DFT results

RPBE//rev-vdW-DF2 gives the reaction HI* → H* + I* on Ru(0001) precovered with 1.9 chd per nm² (1.59 nm² cell, chd: 1,3-cyclohexadiene) (remark: the saddle is mainly another motion than the bond's breaking) an activation energy of the reverse reaction from the separately adsorbed products of 2.33 eV.